Computed values

Crystal & Space group & Method & Result \\
\hline
La$_{2}$Ir$_{3}$ZnAl$_{4}$ intermetallic & P-4m2, tetragonal & r²SCAN & La-site V$_{zz}$ 6.05 ×10²¹ V/m²; EFG asymmetry (La) 0.58; La quadrupolar coupling constant C$_{Q}$ (absolute value) 30.1 MHz; max. NQR freq. (La) 6.23 MHz; Zn-site V$_{zz}$ 0.78 ×10²¹ V/m²; EFG asymmetry (Zn) 0.00 \\
Sr$_{2}$EuTl$_{3}$ intermetallic & P4/mmm, tetragonal & r²SCAN & product of resistivity and electron mean free path along the least favourable axis 17.1 ×10⁻¹⁶ Ω m² \\
SrLa$_{2}$Si$_{6}$ (strontium lanthanum silicide) & P6/mmm, hexagonal & r²SCAN & C11 92.8 GPa; C12 85.8 GPa; C13 42.2 GPa; C33 126 GPa; C44 59.1 GPa \\
Nb$_{2}$MoCr intermetallic & Imma, orthorhombic & r²SCAN & Nb 4d PDOS per atom integrated over occupied states 4.2; DOS-weighted average of E − E$_{F}$ over occupied Nb 4d states -2.15 eV; Mo 4d PDOS per atom integrated over occupied states 5.3; DOS-weighted average of E − E$_{F}$ over occupied Mo 4d states -2.21 eV; Cr 3d PDOS per atom integrated over occupied states 5.1; DOS-weighted average of E − E$_{F}$ over occupied Cr 3d states -1.49 eV \\
Y$_{2}$AlVO$_{6}$ (yttrium aluminum vanadium oxide) & P2$_{1}$/c, monoclinic & r²SCAN+U shifted to the HSE06 gap & optical absorption edge at 1 μm⁻¹ (direct transitions only) 3.12 eV; calculated blueshift of the absorption onset from the bandgap 0.05 eV; optical absorption edge at 10 μm⁻¹ (direct transitions only) 5.39 eV; α$_{direct}$ at λ = 589 nm 0.00 per μm; η$_{max}$ of an ideal 0.5 μm thick solar cell (direct transitions only) 1.5 % \\
RbCaPuBr6 & P-31c & r²SCAN+U & energy above the convex hull 7 meV atom⁻¹; density 3.89 g/cm³ \\
Sr$_{3}$Co$_{2}$RuO$_{9}$ (strontium cobalt ruthenium oxide) & P1, triclinic & r²SCAN+U & net magnetic moment μ 0.1 μ_B/atom \\
CsMgUF$_{6}$ (cesium magnesium uranium fluoride) & Imma, orthorhombic & r²SCAN+U & calculated min. direct gap 1.97 eV; calculated SOC-corrected band gap 1.73 eV \\
C$_{8}$H$_{8}$Cl$_{3}$N$_{3}$O$_{4}$S$_{2}$ & P-1, triclinic & r²SCAN+rVV10 & cell volume per atom 12 A^3/atom \\
Sc$_{2}$Ru$_{3}$Sn intermetallic & Cmmm, orthorhombic & r²SCAN & mean Bader charge on scandium atoms 1.52 e; mean Bader charge on ruthenium atoms -1.13 e; mean Bader charge on tin atoms 0.35 e \\
Yb$_{2}$SnTaO$_{6}$ (ytterbium tin tantalum oxide) & C2/m, monoclinic & r²SCAN & calculated energy gap E$_{g}$ in the insulating spin channel 1.23 eV \\
TiPN$_{3}$ & P-1, triclinic & r²SCAN & modulus of rigidity (G) 145 GPa; Young modulus 360 GPa; Poisson's ratio ν 0.24; density 4.09 g/cm³; bulk modulus under hydrostatic loading 228 GPa; universal anisotropic index 0.40 \\
Y6RuPd5 & Cmmm & r²SCAN & formation energy from the elements -0.8 eV/atom \\
Y$_{2}$Pd$_{4}$InAl intermetallic & P-3m1, trigonal & r²SCAN & interband part of Im ε(ω) at a photon energy of 3 eV 8.7; interband part of Im ε(ω) at a photon energy of 5 eV 7.1 \\
Pd$_{3}$Pt intermetallic & I4/mmm, tetragonal & r²SCAN & logarithmic volume derivative of the magnetic moment 1.16; bulk modulus under hydrostatic loading 204 GPa \\
KAl$_{2}$Br$_{8}$ (potassium aluminum bromide) & P-1, triclinic & r²SCAN+rVV10 & calculated min. direct gap 0.88 eV \\